First-principles data

reaction CF₃CF₂CH₃(g) + e⁻ → CH₃CF₂CF₂⁺(g) + F(g) + 2e⁻, parent molecule: 1,1,1,2,2-pentafluoropropane / B2GP-PLYP-D3(BJ)//ωB97X-D3(BJ) (remark: this method's mean absolute error is over its lab check's limit) / thermochemical threshold at 0 K 13.85 eV
the gas-phase ion-pair formation e⁻ + Hf(MeCp)2(OMe) → Hf(MeCp)2⁺ + OCH3⁻ + e⁻ / PBE0-D3(BJ)//ωB97X-D3(BJ) (remark: not checked against measurements) / thermochemical threshold at 0 K 8.62 eV
gas-phase dissociative ionization e⁻ + InCl3(py) → InCl2(py)⁺ + Cl + 2 e⁻, py: pyridine / PBE0-D3(BJ)//ωB97X-D3(BJ) (remark: not checked against measurements) / thermochemical threshold at 0 K 10.41 eV
gas-phase dissociative electron attachment e⁻ + SiMe3(SH) → SiMe2(SH) + CH3⁻ / CCSD(T)//ωB97X-D3(BJ) (remark: not checked against measurements) / thermochemical threshold at 0 K 3.82 eV
the gas-phase dissociative ionization e⁻ + C3H6 → allyl + H⁺ + 2 e⁻, parent molecule: propene, allyl: allyl radical / CCSD(T)//ωB97X-D3(BJ) / thermochemical threshold at 0 K 17.32 eV
gas-phase dissociative electron attachment e⁻ + MoCpF2 → MoF2 + Cp⁻ / ωB97M-V//ωB97X-D3(BJ) (remark: not checked against measurements; a ground state's spin is unsure) / thermochemical threshold at 0 K 1.79 eV
electron-induced dipolar dissociation of gaseous ZrCl₃(OSiH₃) into Cl⁻ and ZrCl₂(OSiH₃)⁺ / B2GP-PLYP-D3(BJ)//ωB97X-D3(BJ) (remark: not checked against measurements) / thermochemical threshold at 0 K 8.78 eV
BCl⁻ formation from gaseous BCl(NH₃) by electron-induced dipolar dissociation with loss of NH₃⁺ / r2SCAN-D4//ωB97X-D3(BJ) (remark: not checked against measurements) / thermochemical threshold at 0 K 10.09 eV